DFT results

Q: What does DFT-r2SCAN give for Cu₂ScInO₄ (P3̄m1, No. 164) (at 600 K)?
A: The lattice thermal conductivity (a) is 8.9 W/(m K), the lattice thermal conductivity (b) is 8.9 W/(m K) and the lattice thermal conductivity (c) is 12 W/(m K).

Q: What does DFT-r2SCAN give for Rb₂HgO₂ (I4/mmm, No. 139) (at 300 K)?
A: The lattice thermal conductivity is 2.2 W/(m K), the isotopically pure lattice thermal conductivity is 2.2 W/(m K), the lattice thermal conductivity in 100 nm grains is 1.7 W/(m K), the lattice thermal diffusivity is 1.4 mm²/s, the isochoric heat capacity is 1.54 MJ/(m³ K) and the heat capacity weighted anharmonic linewidth percent of frequency is 5.9.

Task: estimate the DFT-r2SCAN result for La₂TiS₅ (Pnma, No. 62) (at 300 K).
Answer: lattice thermal conductivity (a) 1.8 W/(m K), lattice thermal conductivity (b) 2.8 W/(m K) and lattice thermal conductivity (c) 1.9 W/(m K)

Q: What does DFT-r2SCAN give for MgHfO3 (R-3) (at 300 K)?
A: The lattice thermal conductivity is 9.0 W/(m K), the isotopically pure lattice thermal conductivity is 9.1 W/(m K), the lattice thermal conductivity in 100 nm grains is 4.8 W/(m K), the lattice thermal diffusivity is 3.3 mm²/s, the isochoric heat capacity is 2.76 MJ/(m³ K) and the heat capacity weighted anharmonic linewidth percent of frequency is 1.7.

Task: estimate the DFT-r2SCAN result for DyWO₄Cl (C2/m, No. 12) (at 300 K).
Answer: lattice thermal conductivity (a) 1.6 W/(m K), lattice thermal conductivity (b) 1.6 W/(m K) and lattice thermal conductivity (c) 1.9 W/(m K)

Task: estimate the r2SCAN+U result for ZnCoF6 (R-3) (at 600 K).
Answer: lattice thermal conductivity (a) 2.5 W/(m K), lattice thermal conductivity (b) 2.5 W/(m K) and lattice thermal conductivity (c) 3.3 W/(m K)

Task: estimate the DFT-r2SCAN result for ordered In₀.₇₅Ga₀.₂₅N (Cm, No. 8) (at 600 K).
Answer: lattice thermal conductivity 24 W/(m K), isotopically pure lattice thermal conductivity 24 W/(m K), lattice thermal conductivity in 100 nm grains 12 W/(m K), lattice thermal diffusivity 9.0 mm²/s, isochoric heat capacity 2.65 MJ/(m³ K) and heat capacity weighted anharmonic linewidth percent of frequency 0.83

Q: What does DFT-r2SCAN give for GdZnPO (R3̄m, No. 166) (at 600 K)?
A: The lattice thermal conductivity is 4.0 W/(m K), the isotopically pure lattice thermal conductivity is 4.0 W/(m K), the lattice thermal conductivity in 100 nm grains is 2.7 W/(m K), the lattice thermal diffusivity is 1.7 mm²/s, the isochoric heat capacity is 2.38 MJ/(m³ K) and the heat capacity weighted anharmonic linewidth percent of frequency is 4.1.